Simulation summary

Formula; Space group; System; Theory; Theoretical maximum gap around the Fermi energy [eV]; Theoretical energy gap between occupied and unoccupied states [eV]
wurtz-stannite Cu2HgSe4Si; -; -; HSE06 hybrid DFT; 1.063; 1.063
Al2As3Ga3P2; C2, No. 5; Ge on the Ga site (next to 2 As and 2 P), x_Ge = 8.33%; DFT (PBEsol); 1.208; 0.000
Cd4S3Se; P-4m2, No. 115; Cl on the S site (site 1 of 2), 1/12 substitution; HSE06 hybrid DFT; 1.729; 0.000
Al2Ge2O7; P21/m; neutral Ge vacancy (site 1 of 2), 44-atom cell; r²SCAN+rVV10; 1.837; 1.495